Calculated properties

a-InGaZnO4 (cooling rate 3 K/ps), O atom (bonded to 1 In, 1 Ga and 1 Zn; 2.12 Å from the defect) at an O vacancy (charge +2; the missing O was bonded to 1 Ga and 2 Zn; nearest metals Ga at 2.0 Å, Zn at 2.1 Å, Zn at 2.7 Å, Ga at 3.1 Å and Ga at 3.1 Å) by r2SCAN (remark: not checked against measurements; a learned potential made the glass; the structure isn't a minimum in HSE06; includes a lasting rearrangement of the glass; without the cell's charged background, about 0.2 eV higher per unit of positive charge; with the core hole its sign may differ) → initial-state O 1s binding energy relative to the average for oxygen in the defect-free film 0.09 eV, O 1s binding energy shift in the initial-state approximation, relative to the same atom without the defect 0.10 eV
aqueous Cl⁻, singlet by ωB97M-V/SMD//B3LYP-D4 with no outer waters → highest occupied orbital eigenvalue εH -8.900 eV, lowest unoccupied molecular orbital (LUMO) energy (state may be diffuse) 2.170 eV, ΔE_solv (continuum model) -269.7 kJ/mol
hydroxylated m-ZrO2(-111) with 4.5 bridging OH/nm², reaction Ru(tmm)(CO)3 → Ru(tmm)(CO)2* + CO (Ru(tmm)(CO)3 = tricarbonyl(trimethylenemethane)ruthenium) at a full inhibitor layer of bis(dimethylamino)dimethylsilane (bound by SiMe2(NMe2)2 + H* → SiC4H12N* + C2H7N; 2.3 per nm²), less one molecule per cell,, at a gas pressure of 10 Pa, in a 1.33 nm² simulation cell by transition-state theory on r2SCAN+rVV10 (remark: not checked against measurements; an unconfirmed saddle; with estimated vibrations) → Arrhenius activation energy at 250 °C, relative to the adsorbed state 1.64 eV, log₁₀ of the Arrhenius prefactor for the surface reaction starting from the adsorbed state, in s⁻¹, at 250 °C 13.1, log10[k(250 °C)/s⁻¹] for the adsorbed precursor state reacting -2.7, log10 of the rate constant of the reverse reaction in s⁻¹ at 250 °C 8.6, log10 γ (γ = reaction probability per collision) at 250 °C -10.5
Cu(111) with a terrace F density of 4.6 per nm², etch step *CuF + *F → CuF2(g) (the Cu is an adatom, and takes F from the terrace), 0.88 nm² surface cell by rev-vdW-DF2//r2SCAN+rVV10 (remark: not checked against measurements) → reaction energy to the adsorbed products, before desorption -0.48 eV
alpha-quartz silica (P3_221), C_Si-O_i associate, charge +1, spin 1/2, about C1 symmetry, nucleus: Si with 4 O at 1.61 to 1.62 Å, 3.75 Å from the atom with the most spin by r2SCAN on HSE06 geometries → spin-up minus spin-down electron count in the atom's Voronoi cell 0.000 electrons
reaction HfCl3(NSi2H6)(g) + e⁻ → HfCl2(NSi2H6)⁻(g) + Cl(g) by ωB97M-V//ωB97X-D3(BJ) (remark: not checked against measurements) → 0 K thermochemical threshold energy 3.93 eV
diamond cubic silicon, Co_i diffusion, path: the lowest for long-range travel, charge +1 by PBEsol (remark: the same calculation in r2SCAN missed its lab check) → lowest principal value of the elastic dipole difference, saddle point minus orientation-averaged ground state (positive = expansive) -1.5 eV, second-largest eigenvalue of the migration dipole tensor P_sad − ⟨Pgs⟩, ground state averaged over its orientations, positive sign for dilation -1.5 eV, largest principal value of the saddle-point elastic dipole tensor relative to the orientationally averaged ground-state dipole tensor (positive for lattice expansion) 5.7 eV
hydrogenated amorphous silicon carbide (SiC:H) with 42% H (modelled as Si40C44H60), one CO molecule, at one cell's lowest site, centred 2.84 Å from the nearest atom of the undisturbed glass, closest contact O to H 2.60 Å by r2SCAN on r2SCAN+rVV10 geometries (remark: not checked against measurements; the glass is a bond-switching model; for the intact gas, which may also react with the glass) → solution energy (relative to the free gas, negative if bound) -0.10 eV